Simulation summary

## GeS₂ in the amorphous state, one CO2 molecule, at one cell's bottleneck, in a ring of 10 Ge and 10 S atoms, centred 2.76 Å from the nearest atom of the undisturbed glass, closest contact O to S 2.96 Å, at the transition state
r²SCAN+rVV10 results
remark: a learned potential made the glass
Bader charge of the molecule: -0.05 e
longest bond length in the molecule: 1.171 Å
largest displacement of an atom of the glass: 0.30 Å
strain energy of the glass: 0.09 eV

## gaseous Mo(allyl)(CO), name: (allyl)(carbonyl)molybdenum
G0W0@ωB97X-D3(BJ)//ωB97X-D3(BJ) results
remark: not checked against measurements; a ground state's spin is unsure
binding energy of occupied level 1 (counted from the highest, with levels of like energy grouped): 6.6 eV
binding energy of occupied level 2 (counted from the highest, with levels of like energy grouped): 7.1 eV
binding energy of occupied level 3 (counted from the highest, with levels of like energy grouped): 7.3 eV
binding energy of occupied level 4 (counted from the highest, with levels of like energy grouped): 7.6 eV
binding energy of occupied level 5 (counted from the highest, with levels of like energy grouped): 9.1 eV
binding energy of occupied level 6 (counted from the highest, with levels of like energy grouped): 10.7 eV

## ScAl (space group Pm-3m, no. 221), Pt impurity, rich limits set by the pure elements or spontaneous vacancies, ignoring other compounds
optB86b-vdW on r²SCAN geometries results
remark: the same calculation in r2SCAN missed its lab check; this route is in doubt
equilibrium activation energy of diffusion by Al vacancies, from its most stable site (Sc-rich): 2.73 eV
equilibrium activation energy of diffusion by Al vacancies, from its most stable site (Al-rich): 4.01 eV

## AlN, defect pair of a Mg atom occupying an Al lattice site and a Ti atom occupying an Al lattice site, in its lowest form at each charge
HSEsol results
remark: its two charges lie on unlike sites or axes; not checked against measurements
transition level above valence band (0/-1): 4.18 eV
pressure coefficient of the transition level's height above the valence band (0/-1): 14 meV/GPa
pressure coefficient of the transition level's depth below the conduction band (0/-1): 28 meV/GPa

## anatase TiO2 (space group I41/amd), Fe on Ti's site, net spin 5 μB at charge -1 and 4 μB at charge -2
HISS results
remark: the host also self-traps holes; such values missed their lab check
emission width at 0 K (hole capture at charge -2): 0.62 eV

## reaction Cu(hfac)(cod)(g) + Al(CH3)3(g) + 10 H2(g) → CuAl(s) + cod(g) + CH3CCH(g) + C2H4(g) + 3 CH4(g) + 2 H2O(g) + 6 HF(g), cod: 1,5-cyclooctadiene, hfac: hexafluoroacetylacetonate
ωB97M(2) with measured sublimation enthalpies and rev-vdW-DF2's formation energy of the solid results
remark: the same calculation in ωB97M-V missed its lab check
reaction enthalpy at 298 K: -4.50 eV

## reaction W((CH3)3CN)2(N(CH3)2)2(g) + 12 O2(g) → W(s) + 12 CO2(g) + 15 H2(g) + 2 N2(g)
ωB97M-V with measured sublimation enthalpies results
remark: this method missed its lab check
reaction enthalpy at 298 K: -45.67 eV

## (111)-oriented germanium in which every top surface atom carries one H atom, etch step (*Ge)SiCl3 + HCl(g) → *GeH + SiCl4(g) (HCl breaking the last Si-Ge back bond), 1.25 nm² cell
HSE06-D3(BJ)//r²SCAN+rVV10 results
remark: r2SCAN+rVV10 missed its lab check on barriers
activation barrier (from the adsorbed state): 2.10 eV
transition-state energy (relative to the separated reactants): 1.86 eV
reverse barrier (from the adsorbed products): 2.28 eV
overall barrier (largest rise from any state to a later one, desorption included): 2.10 eV

## gaseous TeOCl, name: chlorooxotellurium
G0W0@ωB97X-D3(BJ)//ωB97X-D3(BJ) results
remark: not checked against measurements
binding energy of occupied level 1 (counted from the highest, with levels of like energy grouped): 9.2 eV
binding energy of occupied level 2 (counted from the highest, with levels of like energy grouped): 10.9 eV
binding energy of occupied level 3 (counted from the highest, with levels of like energy grouped): 11.1 eV
binding energy of occupied level 4 (counted from the highest, with levels of like energy grouped): 11.3 eV
binding energy of occupied level 5 (counted from the highest, with levels of like energy grouped): 11.9 eV
binding energy of occupied level 6 (counted from the highest, with levels of like energy grouped): 12.3 eV

## gaseous RhHCpBr
ωB97X-D3(BJ) results
dipole moment: 6.14 D

## bare (110)-oriented tantalum surface, ordered monolayer of the sulfonic acid C4H10O3S (R-SO3H → RSO3* + ½ H2, R = butyl), 3.72 molecules per nm², 2 per cell
optB88-vdW on rev-vdW-DF2 geometries results
remark: this kind of calculation missed its lab check; such changes were mostly too negative; noisy by about 0.05 eV
change in work function on coating: -3.09 eV

## InGaZnO4 (space group P2/m), vacancy of O next to a vacancy of O, Ga and Zn ordered in rows, charge +1, spin 1/2, on the O site with 3 In and 1 Zn at a mean 2.12 Å and the O site with 3 In and 1 Zn at a mean 2.12 Å, about C2h symmetry, nucleus: O with 1 Ga at 1.94 Å and 3 In at 2.19 to 2.24 Å, 2.19 Å from the atom with the most spin, mean of 4 alike
DD-PBE0 on HSE06 geometries results
remark: this charge is never the stable one
isotropic ¹⁷O hyperfine coupling a: -20.6 MHz
axial ¹⁷O hyperfine coupling b (A∥ = a + 2b): -2.58 MHz
quadrupole coupling eQVzz/h of ¹⁷O: -1.53 MHz
net spin on the atom (in its Voronoi cell): 0.020 electrons